First-principles data

formula  symmetry  case  method  remark  surface energy γ [J/m2]
RuSO4(201) surface  Cmcm  -  r²SCAN  may be polar  0.53
Cd3Sn(201) surface  Pmmn  -  r²SCAN  -  0.38
tetragonal Ni12P5(101) surface  -  nonmagnetic calculation  r²SCAN  -  1.43
BiAsS4(012) surface  P21  -  r²SCAN+rVV10  -  0.19
Pt3InSn5(100) surface  C2/c  -  r²SCAN  -  0.72
Na3ScF6(11-20) surface  R-3  -  r²SCAN+rVV10  -  0.54
ordered OsGe0.5Si0.5(011) surface  P21  -  r²SCAN  may be polar  2.07
Zn2InNbN4(112) surface  I-42m  -  r²SCAN+rVV10  may be polar  2.02
Ta13ZnC14(2-1-13) surface  R-3  -  r²SCAN  -  1.84
Cs2SiF6(331) surface  Fm-3m  -  r²SCAN  -  0.17
Mn2FeRh4Sb  I4/mmm  (101) surface  r²SCAN  -  1.60
Na3GaO3  P21/c  (10-1) surface  r²SCAN  -  0.67
LiBaCuSiTe4(001) surface  I-4  -  r²SCAN  -  0.31
Au2SiO3  C2/c  (100) surface  r²SCAN  -  0.58
Ga23Sn6IrO48(10-2) surface  P1  -  r²SCAN  -  0.86
B6AsP5(21-1) surface  C2  -  r²SCAN  -  2.00
Ba2Au12Ge7(3-2-11) surface  P-3  -  r²SCAN  -  0.61
Al2GeSe(110) surface  I-42d  -  r²SCAN+rVV10  -  0.85
NaNi2AlO6(001) surface  P1  nonmagnetic calculation  r²SCAN+U+rVV10  -  0.27
CrZr6Br12  R-3  (31-42) surface, no spin  r²SCAN  -  0.10
Pb6La2HfSn2Te13(1-11) surface  P-1  -  r²SCAN+rVV10  -  0.36
(CO2)(SO2F2)  P42cm  (101) surface  r²SCAN+rVV10  -  0.11
ordered Mg0.5Zn0.5O(012) surface  Pmmn  -  r²SCAN  -  0.95
Cu3AlTe3(100) surface  Pnma  -  r²SCAN  -  0.24
Li2Hf3Te7(0001) surface  R3  -  r²SCAN  -  0.14
LiSc3Rh8Ga4(210) surface  Pm-3m  -  r²SCAN  -  1.99
ordered Co3Ge0.5Si0.5(100) surface  Pmmn  -  r²SCAN  -  1.83
Y2I2Cl(20-1) surface  C2/m  -  r²SCAN+rVV10  -  0.16
MgMoO4(100) surface  P-1  -  r²SCAN  -  0.42
LaBi11AuTa3O28(011) surface  P1  -  r²SCAN  -  0.63
Na3SbS4(10-1) surface  C2  -  LDA  -  0.31
Nb10Ge7(21-30) surface  P-31m  -  r²SCAN  perhaps lowered by a distortion  1.97